Simulation summary

[DFT (r2SCAN)] CsPd2O3 (R-3m): crystallographic density Dx = 5.81 g/cm^3, decomposition energy (negative if stable) = -43 meV atom⁻¹, cohesive energy (E_coh) = 3.79 eV/atom
[r2SCAN+rVV10] MgHgSe2 (I-42d): crystallographic density Dx = 5.80 g/cm^3, decomposition energy (negative if stable) = 36 meV atom⁻¹, cohesive energy (E_coh) = 2.82 eV/atom